Ba2MnPuSe5 (Cmc21) by r²SCAN+rVV10 -> free-carrier plasma frequency 0.49 eV, rms Fermi velocity ⟨v_F²⟩^(1/2) 1.12 ×10⁵ m/s, ρ0 × λ 317 ×10⁻¹⁶ Ω m², smallest principal plasma frequency 0.13 eV, max. plasma freq. 0.59 eV, product of bulk resistivity and mean free path (ρ0λ) along the optimal axis 189 ×10⁻¹⁶ Ω m²
Sc6CP2 (P21/c) by DFT (r2SCAN) -> free-carrier plasma frequency 1.38 eV, rms Fermi velocity ⟨v_F²⟩^(1/2) 1.65 ×10⁵ m/s, ρ0 × λ 47.1 ×10⁻¹⁶ Ω m², smallest principal plasma frequency 1.21 eV, max. plasma freq. 1.47 eV, product of bulk resistivity and mean free path (ρ0λ) along the optimal axis 38.9 ×10⁻¹⁶ Ω m²
La2NiPd3Al2 (P3m1) by DFT (r2SCAN) -> free-carrier plasma frequency 4.59 eV, rms Fermi velocity ⟨v_F²⟩^(1/2) 5.48 ×10⁵ m/s, ρ0 × λ 13.5 ×10⁻¹⁶ Ω m², smallest principal plasma frequency 3.49 eV, max. plasma freq. 5.05 eV, product of bulk resistivity and mean free path (ρ0λ) along the optimal axis 11.7 ×10⁻¹⁶ Ω m²
RhPd4Pt3 (Pmm2) by DFT (r2SCAN) -> free-carrier plasma frequency 5.84 eV, rms Fermi velocity ⟨v_F²⟩^(1/2) 3.84 ×10⁵ m/s, ρ0 × λ 7.01 ×10⁻¹⁶ Ω m², smallest principal plasma frequency 4.95 eV, max. plasma freq. 6.71 eV, product of bulk resistivity and mean free path (ρ0λ) along the optimal axis 5.17 ×10⁻¹⁶ Ω m²
CoIr2Te6 (C2/m) by DFT (r2SCAN) -> free-carrier plasma frequency 2.09 eV, rms Fermi velocity ⟨v_F²⟩^(1/2) 3.91 ×10⁵ m/s, ρ0 × λ 49.0 ×10⁻¹⁶ Ω m², smallest principal plasma frequency 1.48 eV, max. plasma freq. 2.45 eV, product of bulk resistivity and mean free path (ρ0λ) along the optimal axis 34.7 ×10⁻¹⁶ Ω m²
CaLaPt2Zn2 (P-3m1) by DFT (r2SCAN) -> free-carrier plasma frequency 4.28 eV, rms Fermi velocity ⟨v_F²⟩^(1/2) 4.86 ×10⁵ m/s, ρ0 × λ 15.2 ×10⁻¹⁶ Ω m², smallest principal plasma frequency 3.52 eV, max. plasma freq. 4.61 eV, product of bulk resistivity and mean free path (ρ0λ) along the optimal axis 13.7 ×10⁻¹⁶ Ω m²
MgNiPd2 (P4/mmm) by DFT (r2SCAN) -> free-carrier plasma frequency 3.30 eV, rms Fermi velocity ⟨v_F²⟩^(1/2) 3.88 ×10⁵ m/s, ρ0 × λ 20.2 ×10⁻¹⁶ Ω m², smallest principal plasma frequency 3.26 eV, max. plasma freq. 3.32 eV, product of bulk resistivity and mean free path (ρ0λ) along the optimal axis 20.0 ×10⁻¹⁶ Ω m²
LuFe4Ge2 (Pnnm) by DFT (r2SCAN) -> free-carrier plasma frequency 3.11 eV, rms Fermi velocity ⟨v_F²⟩^(1/2) 3.48 ×10⁵ m/s, ρ0 × λ 20.1 ×10⁻¹⁶ Ω m², smallest principal plasma frequency 2.62 eV, max. plasma freq. 3.46 eV, product of bulk resistivity and mean free path (ρ0λ) along the optimal axis 18.6 ×10⁻¹⁶ Ω m²